Formula	Symmetry	Method	Remark	Lattice contribution to the linear electro-optic coefficient r<sub>41</sub> [pm/V]	Lattice contribution to the linear electro-optic coefficient r<sub>63</sub> [pm/V]
Ag<sub>2</sub>BeSnS<sub>4</sub>	I-42m	r²SCAN	signs depend on the cell's orientation	-2.39	-1.28